Computed values

| formula | space group | system | functional | remark | E<sub>site</sub> at d = 0.3 Å from the fault center (cation-face side, cubic layer) [eV] | site energy E<sub>site</sub> in cubic (ABC) stacking at a distance of 2.2 Å from the central plane of the fault in the anion-face direction [eV] | E<sub>seg</sub> (hexagonal stacking, 2.8 Å from the fault midplane toward the cation face) [eV] |
|---|---|---|---|---|---|---|---|
| SiC | P6<sub>3</sub>mc | substitutional Al on the Si site at the (4,1) stacking fault on the (0001) plane, 4H crystal, Zhdanov numbers ordered toward the Si face, Q = -1, vs. the same defect on a hexagonal bulk site on the energetically favored side of the polar fault | PBEsol on rescaled r2SCAN geometries (VASP) | not checked against measurements; uncertain by about 0.005 eV from the potential step across the fault | 0.018 | 0.085 | -0.062 |